crystal & symmetry & system & functional & remark & result \\
\hline
BaPdAg & P-6m2 & platinum replacing silver (Pt$_{\mathrm{Ag}}$), 1/12 substitution & DFT-PBEsol & - & DOS near E$_{F}$ (about ±0.4 eV) 0.378 states/eV per atom \\
YRhPt & C2/m & - & DFT-r2SCAN & - & DOS near E$_{F}$ (about ±0.4 eV) 0.702 states/eV per atom \\
Ni$_{2}$AgIn & P-6m2 & mercury replacing silver (Hg$_{\mathrm{Ag}}$) (site 2 of 3), 1/9 substitution & DFT-r2SCAN & - & DOS near E$_{F}$ (about ±0.4 eV) 0.896 states/eV per atom \\
BaCu & R-3m & Sr substituting for Ba, 1 in 14 & DFT-r2SCAN & - & DOS near E$_{F}$ (about ±0.4 eV) 0.754 states/eV per atom \\
SrRuFeGe2 & I-4m2, no. 119 & gallium on the germanium site, 10% Ga-doped & DFT-r2SCAN & - & DOS near E$_{F}$ (about ±0.4 eV) 0.498 states/eV per atom; spin polarization around the Fermi energy -24.21 %; cell spin magnetic moment 10.63 μ_B; largest atomic spin magnetic moment 2.471 μ_B \\
CaTiNbIr$_{2}$ & I-4m2 & barium replacing calcium (Ba$_{\mathrm{Ca}}$), 1/5 substitution & DFT-r2SCAN & - & DOS near E$_{F}$ (about ±0.4 eV) 0.632 states/eV per atom \\
LaRu$_{4}$Cu$_{3}$O$_{12}$ & Im-3 & sulfur replacing oxygen (S$_{\mathrm{O}}$), 1/24 substitution & DFT-HSE06 & doubtful: the cell isn't fully relaxed & DOS near E$_{F}$ (about ±0.4 eV) 0.323 states/eV per atom \\
HfNbTe4 & P-3m1 & neutral Hf-on-Nb antisite, 24-atom cell & vdW-DF3-opt2 & - & DOS near E$_{F}$ (about ±0.4 eV) 0.480 states/eV per atom \\